Relaxed structures from a DFT study of a Si vacancy near the interface of pseudomorphic Si on Si0.75Ge0.25(001)

They can include metastable forms and reference structures, such as a clean host or a free molecule. Learned potentials proposed many of the starting structures, and made any amorphous part.

A periodic cell (Ge30Si209, charge -4), relaxed in r2SCAN:
239
Lattice="12.287 0 0 0 12.287 0 0 0 32.6992" pbc="T T T"
Si 7.984 0.637 0.655
Si 11.662 1.909 0.662
Si 3.054 3.094 0.685
Si 6.728 4.358 0.662
Ge 10.424 5.559 0.682
Si 1.836 6.776 0.689
Si 5.512 8.027 0.686
Ge 9.199 9.247 0.688
Ge 0.627 10.433 0.668
Si 4.298 11.701 0.696
Si 2.417 4.922 2.035
Si 6.154 6.191 2.029
Ge 0.005 0.057 2.055
Si 3.682 1.255 2.051
Ge 7.367 2.492 2.05
Si 11.058 3.697 2.073
Si 9.831 7.404 2.096
Si 1.234 8.584 2.086
Si 4.894 9.854 2.064
Si 8.545 11.109 2.056
Si 1.875 0.635 3.433
Si 5.513 1.832 3.426
Si 9.242 3.076 3.441
Si 0.598 4.336 3.425
Ge 4.281 5.565 3.406
Si 7.978 6.791 3.406
Si 11.681 7.984 3.448
Si 3.063 9.238 3.439
Si 6.731 10.469 3.429
Ge 10.398 11.695 3.463
Si 6.139 0.019 4.801
Ge 1.214 2.474 4.83
Ge 4.911 3.673 4.841
Ge 8.605 4.937 4.817
Si 12.284 6.148 4.821
Si 3.639 7.4 4.808
Si 7.361 8.611 4.754
Si 11.07 9.815 4.791
Si 2.485 11.092 4.787
Si 9.806 1.271 4.854
Si 7.96 0.652 6.181
Si 11.639 1.85 6.231
Si 3.057 3.083 6.245
Si 6.766 4.297 6.227
Si 10.475 5.521 6.215
Si 1.836 6.749 6.186
Ge 5.53 7.962 6.167
Ge 9.219 9.171 6.164
Ge 0.626 10.469 6.184
Si 4.299 11.73 6.162
Si 1.22 8.578 7.54
Si 12.285 0.033 7.6
Si 3.689 1.24 7.575
Si 7.371 2.464 7.576
Si 11.06 3.687 7.596
Si 2.452 4.924 7.58
Si 6.137 6.109 7.585
Si 9.809 7.318 7.579
Ge 4.926 9.879 7.558
Ge 8.616 11.082 7.573
Si 1.853 0.63 8.941
Si 5.53 1.866 8.931
Si 9.212 3.053 8.948
Si 4.304 5.486 8.942
Si 7.979 6.703 8.93
Si 0.624 4.297 8.953
Ge 11.666 7.979 8.956
Ge 3.034 9.221 8.953
Si 6.775 10.443 8.956
Si 10.475 11.679 8.976
Ge 6.177 0.019 10.325
Si 9.826 1.216 10.314
Si 1.272 2.465 10.309
Si 4.917 3.669 10.333
Si 8.568 4.878 10.304
Si 0.031 6.119 10.333
Ge 7.38 8.57 10.33
Si 2.403 11.08 10.322
Ge 3.694 7.323 10.361
Si 11.055 9.843 10.357
Si 8.033 0.616 11.73
Ge 11.706 1.795 11.687
Si 3.083 3.062 11.71
Si 6.759 4.276 11.703
Ge 10.424 5.538 11.681
Si 1.83 6.712 11.742
Si 5.551 7.924 11.748
Si 9.227 9.228 11.722
Si 0.619 10.419 11.71
Ge 4.264 11.668 11.709
Si 3.658 1.229 13.095
Si 7.402 2.452 13.07
Ge 11.068 3.667 13.12
Si 2.475 4.882 13.096
Si 6.154 6.09 13.105
Si 9.795 7.385 13.076
Si 1.256 8.582 13.061
Ge 4.928 9.782 13.124
Si 8.615 11.053 13.09
Si 0.019 12.225 13.098
Ge 11.67 7.991 14.444
Si 10.461 11.633 14.448
Si 1.855 0.546 14.451
Ge 5.549 1.812 14.472
Si 9.192 3.063 14.475
Si 0.663 4.26 14.466
Si 4.307 5.486 14.474
Si 7.991 6.737 14.456
Si 3.052 9.161 14.487
Si 6.803 10.43 14.483
Ge 9.829 1.192 15.848
Si 8.603 4.899 15.825
Si 3.696 7.327 15.836
Si 7.393 8.577 15.824
Si 2.461 11.012 15.833
Ge 1.247 2.394 15.861
Si 4.917 3.663 15.872
Ge 0.028 6.096 15.856
Si 11.061 9.834 15.852
Si 6.17 12.23 15.872
Si 6.778 4.275 17.193
Si 10.428 5.477 17.209
Si 1.886 6.729 17.236
Si 5.547 7.962 17.174
Si 9.226 9.185 17.196
Si 0.626 10.413 17.209
Si 4.303 11.632 17.191
Si 7.997 0.545 17.258
Si 11.682 1.78 17.264
Si 3.103 3.008 17.256
Si 6.154 6.118 18.536
Si 9.84 7.341 18.54
Si 4.925 9.797 18.533
Si 3.671 1.134 18.617
Si 7.386 2.425 18.556
Si 11.061 3.642 18.565
Si 2.469 4.864 18.573
Si 1.244 8.572 18.573
Si 8.669 10.995 18.623
Si 0.023 12.217 18.621
Si 5.539 1.815 19.902
Si 9.233 3.015 19.924
Si 0.619 4.235 19.917
Si 4.318 5.509 19.898
Si 7.992 6.737 19.892
Si 11.667 7.943 19.907
Si 3.101 9.204 19.909
Si 6.765 10.416 19.893
Si 1.849 0.45 20.038
Si 10.543 11.531 20.038
Si 4.916 3.668 21.241
Si 8.615 4.889 21.244
Si 0.032 6.107 21.233
Si 3.662 7.342 21.231
Si 7.358 8.579 21.245
Si 6.164 12.271 21.243
Si 9.881 1.162 21.274
Si 1.234 2.383 21.268
Si 11.246 9.675 21.466
Si 2.395 10.836 21.472
Si 8.005 0.595 22.594
Si 3.046 3.136 22.592
Si 6.755 4.305 22.586
Si 10.464 5.507 22.584
Si 1.743 7.035 22.576
Si 5.496 8.007 22.579
Si 9.215 9.181 22.567
Si 4.307 11.686 22.572
Si 11.729 1.693 22.653
Si 0.921 9.524 23.258
Si 3.663 1.261 23.922
Si 7.374 2.457 23.927
Si 11.081 3.632 23.916
Si 2.397 5.073 23.854
Si 6.122 6.165 23.92
Si 9.822 7.367 23.938
Si 4.912 9.871 23.944
Si 8.631 11.043 23.937
Si 0.097 12.021 23.935
Si 11.735 8.22 25.039
Si 2.881 9.376 25.042
Si 0.606 4.385 25.24
Si 4.243 5.598 25.237
Si 1.809 0.665 25.276
Si 5.509 1.877 25.264
Si 9.214 3.096 25.271
Si 7.966 6.778 25.267
Si 6.766 10.47 25.27
Si 10.466 11.714 25.283
Si 12.281 6.318 26.471
Si 3.58 7.517 26.47
Si 6.133 0.032 26.616
Si 9.819 1.261 26.621
Si 1.222 2.536 26.595
Si 4.886 3.745 26.589
Si 8.588 4.946 26.61
Si 7.358 8.628 26.617
Si 11.029 9.854 26.602
Si 2.464 11.113 26.596
Si 10.462 5.622 27.887
Si 1.818 6.835 27.893
Si 5.451 8.045 27.886
Si 0.603 10.491 27.932
Si 7.971 0.656 27.967
Si 11.671 1.903 27.951
Si 3.06 3.126 27.957
Si 6.732 4.342 27.95
Si 9.2 9.252 27.969
Si 4.286 11.715 27.968
Si 12.284 0.045 29.295
Si 3.676 1.279 29.312
Si 7.346 2.501 29.312
Si 11.056 3.767 29.275
Si 2.439 4.991 29.273
Si 6.089 6.202 29.267
Si 9.81 7.405 29.301
Si 1.216 8.652 29.29
Si 4.901 9.863 29.298
Si 8.584 11.098 29.317
Si 9.205 3.129 30.637
Si 0.613 4.357 30.642
Si 7.945 6.799 30.63
Si 11.662 8.02 30.642
Si 1.834 0.655 30.662
Si 5.512 1.885 30.679
Si 4.273 5.578 30.654
Si 3.064 9.246 30.655
Si 6.738 10.477 30.661
Si 10.441 11.723 30.651
Si 6.129 0.03 32.022
Si 9.825 1.279 32.005
Si 1.219 2.506 32.005
Si 4.884 3.731 32.021
Si 8.549 4.954 31.986
Si 0.009 6.192 32.004
Si 3.67 7.41 32.03
Si 7.332 8.625 32.003
Si 11.047 9.862 31.977
Si 2.485 11.097 32.001

A periodic cell (Ge30Si209, charge -4), relaxed in r2SCAN:
239
Lattice="12.287 0 0 0 12.287 0 0 0 32.6992" pbc="T T T"
Si 7.954 0.587 0.662
Si 11.647 1.859 0.672
Si 3.044 3.053 0.689
Si 6.708 4.306 0.653
Ge 10.401 5.518 0.68
Si 1.817 6.741 0.685
Si 5.49 7.99 0.683
Ge 9.169 9.209 0.678
Ge 0.609 10.394 0.667
Si 4.28 11.661 0.694
Si 2.409 4.891 2.031
Si 6.138 6.151 2.018
Ge 12.283 0.017 2.063
Si 3.675 1.22 2.055
Ge 7.356 2.455 2.05
Si 11.049 3.663 2.073
Si 9.812 7.371 2.087
Si 1.221 8.551 2.085
Si 4.882 9.821 2.063
Si 8.528 11.068 2.06
Si 1.866 0.611 3.437
Si 5.503 1.809 3.43
Si 9.231 3.05 3.439
Si 0.589 4.311 3.423
Ge 4.269 5.543 3.405
Si 7.962 6.762 3.4
Si 11.664 7.961 3.442
Si 3.05 9.216 3.438
Si 6.716 10.441 3.433
Ge 10.384 11.667 3.464
Si 6.136 0 4.804
Ge 1.213 2.457 4.831
Ge 4.906 3.657 4.84
Ge 8.6 4.918 4.813
Si 12.279 6.13 4.816
Si 3.634 7.384 4.808
Si 7.353 8.588 4.752
Si 11.064 9.794 4.79
Si 2.482 11.074 4.79
Si 9.803 1.252 4.853
Si 7.957 0.645 6.181
Si 11.636 1.842 6.229
Si 3.054 3.076 6.246
Si 6.762 4.29 6.225
Si 10.47 5.513 6.211
Si 1.829 6.742 6.184
Ge 5.525 7.953 6.168
Ge 9.212 9.16 6.162
Ge 0.619 10.461 6.182
Si 4.296 11.723 6.164
Si 1.223 8.577 7.538
Si 0.003 0.031 7.599
Si 3.694 1.24 7.577
Si 7.374 2.462 7.575
Si 11.061 3.685 7.593
Si 2.453 4.923 7.579
Si 6.14 6.107 7.585
Si 9.813 7.315 7.576
Ge 4.931 9.878 7.558
Ge 8.62 11.08 7.571
Si 1.857 0.638 8.941
Si 5.535 1.875 8.932
Si 9.215 3.061 8.947
Si 4.306 5.495 8.941
Si 7.983 6.713 8.928
Si 0.624 4.306 8.95
Ge 11.668 7.989 8.953
Ge 3.038 9.231 8.951
Si 6.78 10.455 8.956
Si 10.478 11.687 8.975
Ge 6.191 0.035 10.328
Si 9.836 1.23 10.314
Si 1.28 2.48 10.305
Si 4.926 3.684 10.332
Si 8.577 4.892 10.303
Si 0.04 6.135 10.329
Ge 7.397 8.589 10.327
Si 2.416 11.094 10.323
Ge 3.708 7.34 10.358
Si 11.068 9.857 10.357
Si 8.045 0.643 11.735
Ge 11.717 1.818 11.688
Si 3.091 3.087 11.705
Si 6.769 4.302 11.702
Ge 10.432 5.565 11.678
Si 1.841 6.74 11.735
Si 5.568 7.954 11.742
Si 9.241 9.255 11.726
Si 0.631 10.443 11.71
Ge 4.278 11.692 11.711
Si 3.671 1.261 13.091
Si 7.418 2.487 13.072
Ge 11.083 3.7 13.115
Si 2.494 4.918 13.087
Si 6.179 6.129 13.098
Si 9.813 7.415 13.077
Si 1.276 8.611 13.06
Ge 4.956 9.811 13.127
Si 8.639 11.086 13.098
Si 0.039 12.253 13.101
Ge 11.689 8.03 14.442
Si 1.874 0.584 14.452
Ge 5.559 1.854 14.466
Si 9.208 3.114 14.476
Si 0.681 4.306 14.454
Si 4.33 5.541 14.456
Si 8.011 6.777 14.462
Si 3.075 9.199 14.483
Si 6.831 10.463 14.492
Si 10.483 11.68 14.459
Ge 1.272 2.449 15.845
Si 4.95 3.732 15.847
Si 8.636 4.952 15.838
Si 3.726 7.375 15.835
Si 7.425 8.614 15.843
Si 2.491 11.052 15.832
Ge 9.851 1.256 15.852
Ge 0.058 6.141 15.856
Si 11.086 9.874 15.854
Si 6.189 12.275 15.864
Si 8.008 0.607 17.246
Si 3.136 3.098 17.215
Si 6.801 4.33 17.19
Si 10.467 5.542 17.228
Si 1.916 6.783 17.232
Si 5.572 8.004 17.188
Si 9.266 9.225 17.216
Si 0.652 10.464 17.202
Si 4.334 11.67 17.196
Si 11.706 1.877 17.259
Si 3.732 1.24 18.545
Si 6.191 6.164 18.55
Si 0.036 0.013 18.568
Si 7.411 2.486 18.553
Si 11.112 3.736 18.608
Si 2.504 4.93 18.575
Si 9.902 7.395 18.588
Si 1.281 8.628 18.572
Si 4.955 9.834 18.561
Si 8.668 11.056 18.597
Si 1.883 0.634 19.896
Si 5.572 1.857 19.901
Si 9.252 3.094 19.92
Si 4.349 5.546 19.905
Si 8.038 6.777 19.906
Si 3.118 9.237 19.932
Si 6.808 10.443 19.918
Si 0.675 4.385 19.979
Si 11.749 8.016 19.965
Si 10.531 11.65 19.971
Si 6.176 0.01 21.25
Si 1.259 2.476 21.248
Si 9.861 1.236 21.256
Si 4.95 3.697 21.254
Si 8.659 4.947 21.274
Si 3.739 7.372 21.268
Si 7.446 8.607 21.276
Si 2.479 11.094 21.267
Si 0.145 6.254 21.395
Si 11.227 9.84 21.388
Si 8.012 0.612 22.597
Si 11.693 1.865 22.597
Si 3.098 3.071 22.599
Si 6.794 4.321 22.604
Si 10.513 5.59 22.628
Si 5.575 8.019 22.592
Si 9.299 9.222 22.626
Si 4.338 11.656 22.586
Si 2.003 6.957 22.822
Si 0.838 10.378 22.817
Si 12.283 0.006 23.92
Si 3.673 1.204 23.931
Si 7.376 2.454 23.939
Si 11.078 3.708 23.946
Si 2.495 4.925 23.926
Si 6.171 6.165 23.947
Si 4.648 9.733 23.929
Si 9.986 7.432 24.017
Si 8.547 11.034 23.951
Si 2.159 8.911 24.61
Si 6.606 10.382 25.209
Si 1.81 0.611 25.294
Si 5.516 1.823 25.274
Si 9.22 3.072 25.283
Si 0.633 4.333 25.29
Si 4.31 5.525 25.3
Si 8.047 6.779 25.276
Si 11.946 8.088 25.292
Si 10.422 11.652 25.278
Si 3.47 7.443 26.398
Si 2.307 10.868 26.399
Si 9.802 1.209 26.623
Si 1.209 2.467 26.622
Si 4.901 3.664 26.621
Si 8.581 4.91 26.628
Si 12.255 6.167 26.638
Si 7.297 8.592 26.599
Si 11.019 9.799 26.634
Si 6.08 12.229 26.592
Si 5.367 7.973 27.829
Si 4.162 11.569 27.83
Si 7.93 0.584 27.947
Si 11.648 1.838 27.973
Si 3.051 3.059 27.972
Si 6.727 4.286 27.968
Si 10.418 5.515 27.973
Si 1.833 6.732 27.953
Si 9.147 9.211 27.951
Si 0.572 10.452 27.952
Si 3.634 1.154 29.248
Si 6.053 6.159 29.249
Si 4.853 9.799 29.245
Si 7.331 2.43 29.309
Si 11.025 3.674 29.331
Si 2.432 4.905 29.321
Si 9.776 7.365 29.302
Si 1.196 8.591 29.288
Si 8.556 11.048 29.317
Si 12.26 12.278 29.321
Si 5.472 1.799 30.637
Si 7.908 6.755 30.621
Si 11.637 7.976 30.639
Si 3.042 9.195 30.645
Si 6.689 10.428 30.628
Si 1.817 0.602 30.664
Si 9.172 3.047 30.668
Si 0.593 4.29 30.672
Si 4.267 5.519 30.669
Si 10.41 11.672 30.661
Si 9.8 1.216 32.032
Si 1.209 2.446 32.023
Si 4.871 3.658 32.005
Si 8.525 4.908 31.98
Si 12.273 6.148 32.005
Si 3.652 7.364 32.026
Si 7.298 8.587 31.987
Si 11.026 9.815 31.981
Si 2.47 11.046 32
Si 6.105 12.262 32.011

A periodic cell (Ge30Si209, charge -4), relaxed in r2SCAN:
239
Lattice="12.287 0 0 0 12.287 0 0 0 32.6992" pbc="T T T"
Si 7.989 0.596 0.653
Si 11.671 1.869 0.661
Si 3.059 3.055 0.678
Si 6.732 4.321 0.65
Ge 10.432 5.526 0.683
Si 1.84 6.745 0.683
Si 5.515 7.995 0.677
Ge 9.2 9.215 0.681
Ge 0.633 10.398 0.665
Si 4.308 11.663 0.684
Si 3.693 1.222 2.044
Ge 7.375 2.462 2.042
Si 2.423 4.891 2.027
Si 6.156 6.158 2.019
Ge 0.013 0.024 2.055
Si 11.067 3.665 2.07
Si 9.834 7.375 2.091
Si 1.238 8.554 2.084
Si 4.899 9.824 2.059
Si 8.549 11.075 2.056
Si 1.883 0.613 3.43
Si 5.519 1.812 3.422
Si 9.246 3.055 3.436
Si 0.604 4.313 3.422
Ge 4.283 5.544 3.401
Si 7.978 6.769 3.401
Si 11.681 7.965 3.445
Si 3.066 9.218 3.436
Si 6.732 10.446 3.428
Ge 10.401 11.674 3.462
Si 6.143 0.002 4.8
Ge 1.221 2.456 4.828
Ge 4.914 3.656 4.837
Ge 8.607 4.919 4.813
Si 0 6.13 4.818
Si 3.641 7.383 4.805
Si 7.362 8.592 4.751
Si 11.073 9.798 4.791
Si 2.49 11.075 4.787
Si 9.81 1.254 4.851
Si 7.962 0.646 6.18
Si 11.641 1.844 6.229
Si 3.059 3.076 6.244
Si 6.767 4.29 6.225
Si 10.474 5.514 6.212
Si 1.835 6.742 6.184
Ge 5.53 7.955 6.166
Ge 9.218 9.164 6.163
Ge 0.626 10.463 6.183
Si 4.301 11.725 6.162
Si 1.22 8.576 7.539
Si -0.001 0.03 7.601
Si 3.691 1.238 7.577
Si 7.371 2.461 7.576
Si 11.059 3.684 7.594
Si 2.451 4.921 7.579
Si 6.137 6.106 7.584
Si 9.81 7.314 7.577
Ge 4.928 9.877 7.558
Ge 8.616 11.08 7.573
Si 1.851 0.638 8.943
Si 5.529 1.874 8.933
Si 9.21 3.061 8.95
Si 4.301 5.494 8.941
Si 7.977 6.711 8.93
Si 0.619 4.305 8.952
Ge 11.662 7.988 8.955
Ge 3.033 9.23 8.953
Si 6.773 10.454 8.958
Si 10.472 11.687 8.978
Ge 6.177 0.031 10.33
Si 9.822 1.227 10.318
Si 1.266 2.477 10.308
Si 4.913 3.68 10.334
Si 8.564 4.888 10.306
Si 0.026 6.131 10.333
Ge 7.382 8.584 10.33
Si 2.402 11.091 10.324
Ge 3.693 7.335 10.359
Si 11.054 9.854 10.359
Si 8.028 0.639 11.74
Ge 11.7 1.818 11.693
Si 3.074 3.085 11.708
Si 6.752 4.297 11.706
Ge 10.415 5.563 11.683
Si 1.825 6.736 11.738
Si 5.55 7.947 11.745
Si 9.224 9.251 11.728
Si 0.615 10.441 11.713
Ge 4.262 11.689 11.714
Si 3.647 1.256 13.094
Si 7.393 2.479 13.08
Ge 11.058 3.697 13.123
Si 2.469 4.912 13.092
Si 6.152 6.12 13.105
Si 9.787 7.41 13.085
Si 1.252 8.606 13.063
Ge 4.929 9.803 13.128
Si 8.614 11.078 13.101
Si 0.016 12.25 13.104
Ge 11.664 8.025 14.447
Si 1.848 0.581 14.458
Ge 5.529 1.848 14.473
Si 9.18 3.11 14.485
Si 0.655 4.301 14.463
Si 4.299 5.532 14.467
Si 7.981 6.772 14.469
Si 3.048 9.193 14.488
Si 6.8 10.454 14.493
Si 10.458 11.672 14.461
Si 8.596 4.946 15.849
Si 3.689 7.367 15.842
Si 2.454 11.044 15.837
Ge 9.822 1.244 15.855
Ge 1.244 2.444 15.856
Si 4.911 3.719 15.861
Ge 0.026 6.136 15.864
Si 7.385 8.606 15.851
Si 11.056 9.867 15.859
Si 6.147 12.26 15.865
Si 7.968 0.595 17.234
Si 3.099 3.087 17.244
Si 6.754 4.33 17.204
Si 10.432 5.533 17.23
Si 1.882 6.777 17.246
Si 5.527 8 17.2
Si 9.231 9.216 17.214
Si 0.619 10.452 17.214
Si 4.291 11.658 17.204
Si 11.678 1.858 17.266
Si 7.369 2.47 18.542
Si 3.682 1.213 18.57
Si 11.076 3.718 18.602
Si 2.466 4.929 18.596
Si 6.128 6.162 18.571
Si 9.864 7.387 18.588
Si 1.238 8.616 18.592
Si 4.89 9.823 18.579
Si 8.623 11.048 18.586
Si 0.006 12.282 18.587
Si 5.534 1.852 19.897
Si 9.212 3.071 19.902
Si 7.994 6.767 19.896
Si 6.757 10.44 19.899
Si 1.846 0.584 19.95
Si 0.629 4.37 19.979
Si 4.283 5.575 19.959
Si 11.704 8 19.978
Si 3.059 9.222 19.977
Si 10.48 11.633 19.963
Si 6.148 0.007 21.239
Si 9.835 1.227 21.247
Si 1.231 2.466 21.249
Si 4.913 3.693 21.249
Si 8.608 4.918 21.244
Si 7.382 8.603 21.248
Si 0.089 6.223 21.402
Si 3.605 7.378 21.373
Si 11.165 9.833 21.386
Si 2.393 11.028 21.366
Si 7.99 0.611 22.59
Si 11.668 1.865 22.593
Si 3.075 3.065 22.597
Si 6.761 4.304 22.591
Si 10.44 5.556 22.596
Si 5.538 7.994 22.585
Si 9.227 9.207 22.595
Si 4.315 11.664 22.585
Si 0.702 10.294 22.919
Si 1.817 6.959 22.953
Si -0.001 0.016 23.909
Si 3.687 1.217 23.93
Si 7.372 2.455 23.933
Si 11.052 3.704 23.933
Si 2.449 4.909 23.921
Si 6.121 6.138 23.935
Si 4.919 9.825 23.936
Si 8.612 11.057 23.935
Si 9.81 7.371 23.963
Si 2.875 9.133 24.887
Si 11.834 8.017 24.961
Si 1.831 0.612 25.272
Si 5.526 1.839 25.276
Si 9.215 3.067 25.279
Si 0.615 4.301 25.282
Si 4.279 5.515 25.277
Si 7.961 6.745 25.274
Si 6.764 10.441 25.267
Si 10.461 11.672 25.274
Si 12.267 6.223 26.509
Si 3.616 7.443 26.474
Si 11.104 9.742 26.491
Si 2.439 10.948 26.467
Si 9.823 1.216 26.624
Si 1.225 2.454 26.62
Si 4.914 3.683 26.623
Si 8.594 4.91 26.624
Si 7.363 8.594 26.616
Si 6.133 12.274 26.617
Si 10.467 5.544 27.921
Si 1.83 6.774 27.886
Si 5.47 7.986 27.895
Si 9.251 9.204 27.906
Si 0.613 10.417 27.883
Si 4.247 11.627 27.892
Si 7.975 0.606 27.968
Si 11.671 1.837 27.969
Si 3.067 3.07 27.966
Si 6.752 4.292 27.972
Si 3.672 1.195 29.279
Si 7.361 2.446 29.322
Si 11.056 3.697 29.299
Si 2.446 4.941 29.276
Si 6.107 6.155 29.28
Si 9.823 7.367 29.285
Si 1.226 8.598 29.271
Si 4.899 9.817 29.274
Si 8.612 11.035 29.287
Si 0.007 12.254 29.275
Si 1.836 0.598 30.647
Si 0.62 4.309 30.647
Si 7.963 6.762 30.628
Si 11.672 7.979 30.63
Si 3.068 9.203 30.641
Si 6.748 10.431 30.629
Si 10.451 11.668 30.642
Si 5.509 1.821 30.658
Si 9.211 3.069 30.657
Si 4.282 5.532 30.653
Si 9.836 1.222 32.01
Si 1.228 2.454 31.998
Si 4.889 3.679 32.007
Si 8.562 4.915 31.986
Si 0.015 6.153 31.999
Si 3.675 7.37 32.022
Si 7.334 8.589 31.992
Si 11.054 9.816 31.974
Si 2.492 11.052 31.994
Si 6.144 12.267 32.008

A periodic cell (Ge30Si209, charge -3, net moment 1 μB), relaxed in r2SCAN:
239
Lattice="12.287 0 0 0 12.287 0 0 0 32.6992" pbc="T T T"
Si 8.026 0.626 0.653
Si 11.698 1.882 0.671
Si 3.095 3.075 0.692
Si 6.782 4.344 0.663
Ge 10.473 5.539 0.693
Si 1.877 6.758 0.687
Si 5.561 8.011 0.673
Ge 9.24 9.229 0.689
Ge 0.668 10.412 0.665
Si 4.353 11.681 0.679
Si 3.721 1.231 2.046
Si 2.451 4.905 2.037
Si 6.19 6.177 2.025
Ge 0.036 0.031 2.057
Ge 7.403 2.477 2.051
Si 11.092 3.675 2.08
Si 9.863 7.386 2.096
Si 1.265 8.566 2.083
Si 4.932 9.837 2.054
Si 8.579 11.094 2.051
Si 1.905 0.621 3.429
Si 5.542 1.823 3.424
Si 9.269 3.065 3.446
Si 0.628 4.322 3.429
Ge 4.311 5.558 3.404
Si 8.005 6.782 3.407
Si 11.708 7.974 3.447
Si 3.093 9.229 3.431
Si 6.758 10.461 3.424
Ge 10.424 11.682 3.464
Si 6.156 0.01 4.8
Ge 1.234 2.458 4.83
Ge 4.926 3.664 4.837
Ge 8.621 4.927 4.818
Si 0.014 6.136 4.822
Si 3.658 7.393 4.804
Si 7.377 8.604 4.753
Si 11.086 9.803 4.793
Si 2.503 11.079 4.785
Si 9.823 1.258 4.857
Si 7.97 0.65 6.182
Si 11.651 1.845 6.23
Si 3.067 3.081 6.242
Si 6.776 4.295 6.224
Si 10.484 5.519 6.214
Si 1.848 6.748 6.184
Ge 5.541 7.962 6.164
Ge 9.229 9.169 6.165
Ge 0.636 10.467 6.182
Si 4.31 11.729 6.16
Si 1.219 8.576 7.538
Si 12.284 0.028 7.6
Si 3.688 1.238 7.575
Si 7.369 2.462 7.576
Si 11.057 3.683 7.595
Si 2.449 4.921 7.578
Si 6.135 6.108 7.581
Si 9.809 7.315 7.577
Ge 4.925 9.877 7.555
Ge 8.614 11.078 7.573
Si 1.845 0.636 8.941
Si 5.523 1.871 8.931
Si 9.204 3.058 8.949
Si 4.296 5.493 8.938
Si 7.972 6.708 8.928
Si 0.613 4.305 8.951
Ge 11.658 7.987 8.954
Ge 3.029 9.229 8.95
Si 6.767 10.449 8.955
Si 10.466 11.683 8.976
Ge 6.159 0.023 10.324
Si 9.806 1.219 10.316
Si 1.248 2.472 10.307
Si 4.896 3.675 10.329
Si 8.548 4.882 10.304
Si 0.009 6.126 10.332
Ge 7.364 8.574 10.326
Si 2.385 11.085 10.32
Ge 3.676 7.33 10.354
Si 11.037 9.847 10.358
Si 8.007 0.628 11.733
Ge 11.677 1.812 11.691
Si 3.053 3.079 11.703
Si 6.731 4.288 11.7
Ge 10.396 5.554 11.681
Si 1.806 6.73 11.734
Si 5.527 7.936 11.741
Si 9.201 9.237 11.723
Si 0.595 10.433 11.709
Ge 4.242 11.681 11.706
Si 3.617 1.245 13.085
Si 7.361 2.465 13.07
Ge 11.025 3.686 13.122
Si 2.439 4.902 13.088
Si 6.119 6.104 13.101
Si 9.755 7.396 13.083
Si 1.221 8.595 13.06
Ge 4.895 9.791 13.119
Si 8.578 11.061 13.092
Si 12.271 12.239 13.098
Si 1.815 0.569 14.449
Ge 11.63 8.01 14.443
Si 10.42 11.651 14.446
Ge 5.495 1.834 14.463
Si 9.141 3.094 14.479
Si 0.622 4.29 14.457
Si 4.266 5.512 14.469
Si 7.942 6.754 14.466
Si 3.016 9.18 14.482
Si 6.759 10.44 14.486
Ge 9.772 1.216 15.835
Ge 1.207 2.428 15.844
Si 8.54 4.924 15.849
Si 3.649 7.351 15.836
Si 7.333 8.589 15.841
Si 2.413 11.03 15.828
Si 4.872 3.691 15.861
Ge 12.265 6.118 15.859
Si 11.009 9.85 15.851
Si 6.094 12.245 15.854
Si 7.909 0.584 17.215
Si 11.63 1.829 17.23
Si 3.062 3.049 17.242
Si 6.698 4.309 17.22
Si 10.376 5.509 17.218
Si 1.839 6.754 17.232
Si 5.479 7.982 17.203
Si 9.172 9.203 17.199
Si 0.574 10.435 17.199
Si 4.242 11.639 17.204
Si 3.629 1.175 18.592
Si 7.317 2.44 18.551
Si 11.01 3.67 18.563
Si 2.428 4.899 18.572
Si 6.064 6.149 18.589
Si 9.784 7.365 18.566
Si 1.183 8.593 18.57
Si 4.838 9.805 18.581
Si 8.544 11.038 18.561
Si 12.246 12.268 18.567
Si 5.483 1.817 19.917
Si 9.163 3.053 19.902
Si 0.578 4.287 19.898
Si 7.927 6.758 19.914
Si 11.63 7.971 19.925
Si 6.697 10.424 19.909
Si 10.398 11.654 19.901
Si 1.782 0.536 19.973
Si 4.212 5.552 19.979
Si 2.997 9.192 19.969
Si 1.197 2.441 21.247
Si 8.564 4.904 21.246
Si 9.79 1.214 21.251
Si 4.88 3.675 21.256
Si 12.266 6.115 21.263
Si 7.291 8.592 21.275
Si 11.004 9.83 21.267
Si 6.081 12.255 21.275
Si 3.512 7.367 21.392
Si 2.315 10.954 21.395
Si 7.95 0.589 22.604
Si 11.643 1.848 22.595
Si 3.049 3.051 22.597
Si 6.732 4.298 22.596
Si 10.405 5.548 22.58
Si 5.442 7.979 22.627
Si 9.166 9.182 22.59
Si 4.23 11.617 22.632
Si 1.614 6.825 22.821
Si 0.454 10.25 22.823
Si 3.664 1.21 23.947
Si 7.37 2.456 23.939
Si 11.07 3.714 23.929
Si 2.461 4.91 23.921
Si 6.197 6.166 23.947
Si 10.099 7.468 23.926
Si 8.57 11.033 23.949
Si 12.245 12.282 23.926
Si 4.754 9.769 24.015
Si 0.303 8.294 24.61
Si 8.141 6.817 25.207
Si 1.822 0.589 25.289
Si 5.525 1.84 25.282
Si 9.23 3.09 25.273
Si 0.647 4.307 25.294
Si 4.324 5.551 25.274
Si 2.794 9.119 25.293
Si 6.696 10.418 25.277
Si 10.432 11.679 25.302
Si 0.152 6.338 26.397
Si 11.281 9.765 26.402
Si 6.161 0 26.628
Si 9.844 1.252 26.627
Si 1.251 2.454 26.624
Si 4.944 3.705 26.617
Si 8.663 4.968 26.591
Si 3.727 7.404 26.628
Si 7.452 8.605 26.597
Si 2.489 11.042 26.636
Si 10.579 5.632 27.826
Si 9.382 9.224 27.831
Si 6.811 4.326 27.947
Si 5.6 7.99 27.944
Si 8.013 0.625 27.968
Si 11.7 1.863 27.976
Si 3.103 3.083 27.971
Si 1.891 6.756 27.951
Si 0.632 10.476 27.956
Si 4.324 11.686 27.975
Si 9.892 7.395 29.248
Si 8.689 11.04 29.25
Si 0.034 0.017 29.323
Si 3.723 1.246 29.327
Si 7.406 2.479 29.31
Si 11.115 3.766 29.253
Si 2.494 4.931 29.319
Si 6.182 6.153 29.311
Si 1.271 8.618 29.289
Si 4.968 9.829 29.297
Si 9.267 3.115 30.627
Si 8.042 6.777 30.624
Si 11.714 7.997 30.634
Si 3.119 9.217 30.65
Si 6.826 10.448 30.623
Si 1.878 0.631 30.675
Si 5.566 1.865 30.677
Si 0.654 4.319 30.662
Si 4.338 5.541 30.672
Si 10.48 11.694 30.657
Si 6.196 0 32
Si 9.868 1.26 32.001
Si 1.258 2.475 32.024
Si 4.938 3.702 32.036
Si 8.616 4.934 31.989
Si 0.051 6.17 32.006
Si 3.717 7.383 32.029
Si 7.39 8.602 31.988
Si 11.089 9.834 31.979
Si 2.534 11.068 32
